Simulation summary

We ran PBEsol on r2SCAN geometries on the antimony recoil atom in GaSb (space group F-43m) (individual trajectory, 144-atom cell, T = 0 K, struck atom bound to 4 Ga atoms and given 11.9 eV of kinetic energy, directed about 3° from [111] and 68° from the direction of a bonding partner, Ga atom 4.5 Å forward along the recoil axis at a lateral offset of 2.3 Å) (remark: not checked against measurements) and found that its stored defect energy after relaxation is 2.61 eV.